Computed values

compound; symmetry; method; E_form [eV/atom]
cubic Pb26RbSe26F; #225; r2SCAN meta-GGA; -0.7